r2SCAN+rVV10 predicts that AuO₄V (Cc) has an exfoliation energy of 20.7 meV/Å², an exfoliation energy of 59 meV/atom and a layer ionisation energy of 7.79 eV.
PBE0 predicts that a silicon–oxygen divacancy (VSi–VO) in zirconium silicate (I4₁/amd) (remark: v_O–v_Si(+2) can rearrange into a lower defect; the host may rearrange around v_O–v_Si(+2); v_O–v_Si can rearrange into a lower defect; v_Si(0) can rearrange into a lower defect; the host may rearrange around v_Si(0); v_Si can rearrange into a lower defect) has a binding energy (positive if they attract) (v_O(+2) + v_Si(0) → v_O–v_Si(+2)) of 3.17 eV.
r2SCAN+rVV10 with HSE06 band edges gives a strontium substitutional on silver (SrAg) in AgCdCuSiTe₄ (I-4) (optimal growth conditions for forming the defect) a formation energy with Fermi level in mid gap of 2.04 eV.
r2SCAN with HSE06 band edges gives a magnesium substitutional on gallium (MgGa) in calcium gallate (Pna2₁) (Wyckoff site 4a, x = 0.15, y = 0.24, z = 0.35) a transition level above valence band (+2/0) of 0.73 eV, a transition level below conduction band (+2/0) of 4.14 eV, a transition level above valence band (0/-1) of 1.36 eV and a transition level below conduction band (0/-1) of 3.51 eV.
r2SCAN+rVV10 predicts that the Mg₂Sb₂Sr (10-12) surface (P-3m1) (top layer Sb, then Mg) has a tensile surface stress averaged over directions of 0.0 N/m.
HSE06 hybrid DFT predicts that zinc on the antimony site (ZnSb) in Sb₂SrZn₂ (P-3m1) has a transition level above valence band (+1/0) of 0.17 eV, a transition level below conduction band (+1/0) of 0.21 eV, a transition level above valence band (0/-1) of 0.27 eV and a transition level below conduction band (0/-1) of 0.10 eV.
HSE06 hybrid DFT predicts that the (110) surface of MgBeSn2P4 (I-4) (ending in P over MgSn, from the bulk band edges) has an electron affinity of 3.56 eV.
r2SCAN with HSE06 band edges gives a neodymium substitutional on calcium (NdCa) in CaCuFS (P4/nmm) (optimal growth conditions for forming the defect) (remark: further charges may be stable) a formation energy with Fermi level in mid gap of 0.96 eV.
r2SCAN meta-GGA predicts that the Al₂Ga₉Y₃ (011) surface (Immm) (top layer half a layer of Ga, then Ga and Y) has a tensile surface stress averaged over directions of 1.6 N/m.
r2SCAN+rVV10 gives the AsBa₂NZn (10-1) surface (P2₁/m) (top layer As, then Ba) a surface energy of 0.71 J/m2.
r2SCAN+rVV10 predicts that the Bi₅La₆Te (10-1) surface (C2/m) (top layer Bi5La6Te, then Bi5La6Te) has a work function of 3.40 eV.
r2SCAN meta-GGA predicts that the In₃S₄ (111) surface (Fd-3m) (top layer In, then In and 3 S) has a work function of 5.33 eV.
r2SCAN meta-GGA gives a pair made of the fluorine interstitial and substitutional sulfur (Fᵢ–S_{Ge}) in germanium a transition level above valence band (+1/-1) of 0.54 eV.
r2SCAN with HSE06 band edges predicts that a chromium substitutional on scandium (Cr_{Sc}) in O₈ScSe₂V (P2₁/c) has an emission width at 300 K (electron capture at charge +1) of 0.62 eV.
HSE06 hybrid DFT gives a pair made of a phosphorus substitutional on silicon and a fluorine substitutional on oxygen (PSi–FO) in hafnium silicate (I4₁/amd) a net spin moment (charge +2) of 0 μB, a net spin moment (charge 0) of 0 μB and a net spin moment (charge -4) of 0 μB.
r2SCAN meta-GGA gives the Mn₆ScSn₆ (10-11) surface (P6/mmm) (top layer 2 Sn, then 3 Mn) a tensile surface stress averaged over directions of 1.0 N/m.
HSE06 hybrid DFT gives a pair made of the beryllium interstitial and an arsenic substitutional on nitrogen (Beᵢ–As_{N}) in gallium nitride a net spin moment (charge +2) of 0 μB.
r2SCAN meta-GGA predicts that a random solid solution of Zr₀.₇₅Ce₀.₂₅O₂ (P2₁/c) has a mean nearest neighbour distances (Zr–O) of 2.18 Å and a mean nearest neighbour distances (Ce–O) of 2.29 Å.
HSE06 hybrid DFT predicts that a chlorine substitutional on oxygen (ClO) in O3-NaO₂Rh (R-3m) has a transition level above valence band (+1/0) of 2.07 eV and a transition level below conduction band (+1/0) of 1.15 eV.
r2SCAN+rVV10 predicts that Mn₂Te₆Ti (C2/m) has a magnetisation of 0.30 T and a spin polarisation at Fermi level of 67 %.
r2SCAN meta-GGA predicts that the Cr₂Ga₆Zr₃ (001) surface (Pmmn) (top layer 2 Ga, then 2 Zr, 2 Ga and Zr) has a moment within spheres of topmost atoms (Cr) of 3.15 μB.
r2SCAN meta-GGA gives the (100) surface of TaNb2Mn3 (P4/mmm) (ending in TaNb2 over 3 Mn and, on the other side, ending in 3 Mn over TaNb2) a mean surface energy of 3.69 J/m² and a mean tensile surface stress averaged over directions of 2.4 N/m.
r2SCAN meta-GGA predicts that the (110) surface of TaRuRhZn (F-43m) (ending in TaRuRhZn over TaRuRhZn) has a work function of 4.65 eV.
r2SCAN+rVV10 with HSE06 band edges gives a selenium vacancy (VSe) in Ag₄Hg₃Se₉Sn₂ (P1) (1a site, fractional coordinates -0.04, 0.34, 0.41, growth limit where the defect forms most readily) (remark: further charges may be stable) a formation energy with Fermi level at valence band top (charge +2) of 0.12 eV and a formation energy with Fermi level at valence band top (charge 0) of 0.21 eV.